Calculated properties

compound  symmetry  functional  electron effective mass [m_0]
Rb2SeS2  Cmc21  r2SCAN+rVV10  0.59
RuSr2LiN4  P21/m, No. 11  r²SCAN  3.90